First-principles data

Task: estimate the DFT (PBEsol) result for neutral V_Ta (site 3 of 3) in Ta₆NbWC₈ (Immm, orthorhombic) (32-atom cell, from the pure elements) (remark: doubtful).
Answer: formation energy 4.3 eV

Q: What does HSE06 hybrid DFT give for a (001)-oriented RhPt₃In surface (Cmcm, orthorhombic) (3.9 Å film)?
A: The density of states within about 0.2 eV of the Fermi level is 0.718 states/eV per atom.

Q: What does DFT-LDA give for SrAgAuSiTe₃Se (P1, triclinic)?
A: The hole mass (harmonic mean over directions) is 0.280 m_e.

Task: estimate the r²SCAN+rVV10 result for a neutral Ni vacancy in VMnIrNi (Pmmm) (32-atom cell) (remark: doubtful).
Answer: density of states within about 0.4 eV of the Fermi level 0.763 states/eV per atom, spin polarisation near the Fermi level -37.39 %, net spin moment of the cell 19.28 μB and largest spin moment on one atom 3.424 μB

Q: What does DFT (PBEsol) give for Sc₃Pd₂Ni (P-3m1, trigonal)?
A: The bulk modulus is 123 GPa.

Q: What does HSE06@PBE give for AgInTe₂ (I-42d, tetragonal)?
A: The calculated band gap is 0.9 eV.
As measured, AgInTe2 (I-42d) has a band gap of 0.96 eV (chalcopyrite).

Task: estimate the optB88-vdW result for neutral Ta_Mo (14-fold site) in ZrTa₅Mo₆ (C2/m, monoclinic) (24-atom cell).
Answer: density of states within about 0.4 eV of the Fermi level 0.913 states/eV per atom

Task: estimate the TM result for TiCu₂Al (P4mm, tetragonal).
Answer: density of states within about 0.4 eV of the Fermi level 0.457 states/eV per atom

Task: estimate the r²SCAN+SOC result for a neutral La vacancy (next to 2 N) in La4NP2Bi (Cmcm) (32-atom cell, from the pure elements) (remark: doubtful: it includes the strain energy of another functional's geometry).
Answer: formation energy 6.0 eV

Task: estimate the r²SCAN+rVV10 result for ordered SnSSe₀.₅Te₀.₅ (Pm, monoclinic) (remark: doubtful: the gap is so narrow that the bands may be crossed or inverted).
Answer: calculated smallest direct gap 0.231 eV

Q: What does HSE06 hybrid DFT give for a (001) film of Nb₂VC₂ (about 11 Å thick (on the ordered crystal's own axes), with W for the outermost V)?
A: The work function is 3.4 eV.

Q: What does r2SCAN meta-GGA give for a (100)-oriented TiTa₂Nb₂ surface (C2/m, monoclinic) (20.0 Å film)?
A: The surface energy is 2.8 J/m².

Task: estimate the r2SCAN meta-GGA result for PdAu₃Sn₆ (P2₁/c, monoclinic).
Answer: lowest optical phonon at the zone centre (negative if imaginary) 18.60 cm⁻¹

Task: estimate the r2SCAN meta-GGA result for a (010)-oriented Mg₂Nb₂O₇ surface (C2/m, monoclinic) (4.4 Å film).
Answer: calculated band gap 4.2 eV

Task: estimate the r2SCAN meta-GGA result for the (100) surface of Hf2CrSi2 (P4/mbm) (9.6 Å film).
Answer: density of states within about 0.2 eV of the Fermi level 0.571 states/eV per atom, spin polarisation near the Fermi level -24.40 % and largest spin moment on one atom 3.150 μB

Q: What does r2SCAN meta-GGA give for Bi_Ge in perovskite-type CdGeO₃ (1 in 8)?
A: The net spin moment of the cell is 0.926 μB and the largest spin moment on one atom is 0.144 μB.

Task: estimate the HSE06 hybrid DFT result for a (010)-oriented ordered HfTa₀.₅Nb₀.₅O₄ surface (Cmm2, orthorhombic) (10.2 Å film) (remark: doubtful: a label or description may not fit the structure that was computed).
Answer: density of states within about 0.2 eV of the Fermi level 0.242 states/eV per atom

Q: What does r2SCAN meta-GGA give for Zr_V in VRh (P4/mmm, tetragonal) (1 in 16)?
A: The density of states within about 0.4 eV of the Fermi level is 1.014 states/eV per atom.

Task: estimate the DFT (PBEsol) result for a (111)-oriented PdIn₂ surface (Fm-3m, cubic) (18.3 Å film).
Answer: surface energy 0.9 J/m²

Task: estimate the r2SCAN meta-GGA result for a (100)-oriented Mg₃Ru surface (I4/mmm, tetragonal) (6.1 Å film).
Answer: mean distance to the nearest neighbour 2.709 Å and shortest distance between two atoms 2.548 Å

Q: What does LAK give for the (100) surface of PoGa2Se4 (I4/m) (11.3 Å film)?
A: The calculated smallest direct gap is 1.416 eV.

Q: What does SevenNet-0 (machine-learned potential) give for Au substituting for Zn (site 1 of 4) in Cd3HgZn4S8 (Pm) (1 in 8)?
A: The substitution energy is 1.8 eV.

Q: What does PET-OMat-S (machine-learned potential) give for CuAg₃Zn₂Ge₂Se₈ (C2, monoclinic)?
A: The volume is 25 Å³ per atom.

Task: estimate the r2SCAN meta-GGA result for MgAl₂Se₂S₂ (C2, monoclinic).
Answer: formation energy -1.3 eV per atom